Computed values

hybrid DFT (HSE06) predicts that BaGeAs2O6 (space group P-3m1, #164) has a magnetic moment per atom of 0.00 μ_B/atom.

a model fitted to full electron-phonon transport (PBEsol, on bands fitted to HSE06's, with spin-orbit coupling) predicts that TlScSe2 (space group R-3m, #166) (carriers: electrons) has a peak directionally averaged thermoelectric power factor for electrons, predicted by a model fit to full matrix elements of 7.9 μW/(cm K²).

DFT (r2SCAN) gives CsSnBi (space group Pnma, #62) a magnetic moment per atom of 0.00 μ_B/atom.

Boltzmann equation in r2SCAN+rVV10 gives boron monosulfide (space group C2/m, #12) a fractional contribution of intermode tunnelling to κ_ph at T = 300 K from the phonon Boltzmann equation in r2SCAN of 0.13 %, a max/min LTC anisotropy at 300 K (DFT-r2SCAN + BTE) of 37.41, a κ_lat along the lowest-conductivity axis (T = 300 K, r2SCAN+rVV10) of 5.45 W/m·K, a mode-averaged phonon linewidth normalized by frequency at 300 K in r2SCAN with van der Waals corrections of 0.3 % and an average lattice thermal conductivity at 300 K from the Boltzmann transport equation with r2SCAN of 106.70 W/m·K.

DFT (r2SCAN) gives K4NaCo12Te12 (space group Cmmm, #65) (remark: with spin-orbit coupling) a ΔE vs. competing phases of 101 meV/atom.

r2SCAN, without spin-orbit coupling, over all directions gives GeTa8TeO25 (space group I-4, #82) an effective mass of electrons of 2.17 m₀.

r2SCAN+rVV10 predicts that Ge3P7Se3 (space group P21, #4) has a magnetic moment per atom of 0.00 μ_B/atom.

hybrid DFT (HSE06) predicts that Ag2Al2Se3S (space group C2) has a calculated electronic band gap of 2.50 eV.

r2SCAN+rVV10 gives MgPdO3 (space group R-3) an enthalpy of formation of -1.55 eV atom⁻¹.

harmonic phonons in HSE06 (as a correction to r2SCAN's) predicts that β-beryllium oxide has a HSE06 mean phonon frequency ⟨ω⟩ of 627 cm-1, a harmonic ZPVE at the HSE06 level of 116.7 meV/atom, a lowest HSE06 phonon frequency among modes that double the primitive cell (negative if imaginary) of 223 cm-1 and a HSE06 maximum phonon frequency ω_max of 1175 cm-1.

In experiments on Sb2Te3 (R-3m), the cohesive energy is 2.53 eV per atom (heats of formation). In experiments on Sb2Te3 (tetradymite, R-3m), the density is 6.44 g/cm³. r2SCAN+rVV10 predicts that antimony(III) telluride (space group P-3m1, #164) has a theoretical density of 6.23 g cm⁻³, a ΔE vs. competing phases of -31 meV/atom and an atomisation energy per atom of 2.75 eV atom⁻¹.

DFT (r2SCAN) gives the (110) surface of Mg5Ag2Sb4 (space group P-42m) a specific surface energy of 0.47 J/m^2.